Calculated properties

methylated amorphous SiO₂ with 2.8 Si-CH₃/nm² and 1.4 OH/nm² (model of SiOCH), reaction O-H* + Ge2H6 → O-GeH2(GeH3)* + H2, 1.45 nm² periodic slab, gas held at 10 Pa | transition-state theory on r2SCAN+rVV10 (remark: this method missed its lab check on sticking probabilities; one patch of a glass that a learned potential made; the slab may have a lower form) | Arrhenius activation energy for reaction from the adsorbed state (250 °C) 1.84 eV | base-10 logarithm of the Arrhenius A factor for reaction from the adsorbed precursor state in s⁻¹ at 250 °C 11.8 | log10 of the rate constant from the adsorbed state in s⁻¹ at 250 °C -5.9 | log10(k_rev/s⁻¹) at 250 °C -8.1 | log10 of the reactive sticking probability at 250 °C -18.6
β-Si₃N₄(0001) with surface group densities of 6.0 nm⁻² (OH) and 6.0 nm⁻² (NH), reaction O-H* + Ru(EtCp)2 → O-Ru(EtCp)* + EtCpH (Ru(EtCp)2 = bis(ethylcyclopentadienyl)ruthenium) at a full inhibitor layer of (dimethylamino)trimethylsilane (bound by SiMe3(NMe2) + H* → SiC3H9* + C2H7N; 2.0 per nm²), 1.50 nm² periodic slab, gas held at 10 Pa | transition-state theory on r2SCAN+rVV10 (remark: not checked against measurements; an unconfirmed saddle; the slab has a lower form; with estimated vibrations) | Arrhenius activation energy for reaction from the adsorbed state (250 °C) 3.38 eV | base-10 logarithm of the Arrhenius A factor for reaction from the adsorbed precursor state in s⁻¹ at 250 °C 13.2 | log10 of the rate constant from the adsorbed state in s⁻¹ at 250 °C -19.4 | log10(k_rev/s⁻¹) at 250 °C 10.8 | log10 of the reactive sticking probability at 250 °C -32.5
Ru (0001), bare, reaction Hf(NMe2)4 → C8H23HfN4* + H* (by C-H scission; Hf(NMe2)4 = tetrakis(dimethylamido)hafnium) at a full inhibitor layer of 1-hexyne (bound by BuCCH → C6H9* + ½ H2; 6.3 per nm²), 1.57 nm² periodic slab, gas held at 10 Pa | transition-state theory on rev-vdW-DF2//r2SCAN+rVV10 (remark: not checked against measurements; a surface atom is drawn up, over an unknown barrier; from a constrained structure, not a true saddle; with estimated vibrations) | Arrhenius activation energy for reaction from the adsorbed state (250 °C) 6.48 eV | log10 of the rate constant from the adsorbed state in s⁻¹ at 250 °C -53.8 | log10 of the reactive sticking probability at 250 °C -68.8